| formula | space group | case | theory | remark | result |
|---|---|---|---|---|---|
| MgSc3O | Pm-3m | neutral Mg on the Sc site (MgSc), supercell size: 40 atoms, reference: pure elements | DFT (LDA) | doubtful: it includes the strain energy of another functional's geometry | E_form 1.2 eV |
| cubic pyrochlore calcium pyrotantalate | - | Fe-on-Ca substitution (FeCa), site fraction 1/8 | HSE12s | - | theoretical gap between the highest occupied and lowest unoccupied levels 3.084 eV; total magnetic moment per cell 4 μ_B; maximum spin magnetic moment on a single atom 3.708 μ_B |
| inverse Heusler Mn2CoGe | - | (110)-oriented surface, film thickness 6.0 Å | DFT (PBEsol) | doubtful: the run may have ended in a false, metastable or unconverged electronic or spin state | magnetic moment 1.2 μB/atom |
| Li2ReI6 | P-31m | - | DFT (PBEsol) | not the ground state; doubtful | electron effective mass 0.81 m₀ |
| Rh4NiIn5 | P4/mmm | (101) surface, 9.2 Å film | DFT (PBEsol) | - | work function Φ 4.1 eV |
| Ta4BP | I422 | - | SCAN+rVV10 | - | theoretical VBM–CBM gap 0.0 eV |
| Pb3O4 | Pbam | Lu substituting for Pb (site 2 of 2), 1 in 12 | hybrid DFT (HSE06) | - | substitutional energy -4.3 eV |
| Sc3P | Pnma | (010) surface, 12.4 Å film | SCAN+rVV10 | doubtful: it includes the strain energy of another functional's geometry | specific surface energy 1.7 J m-2 |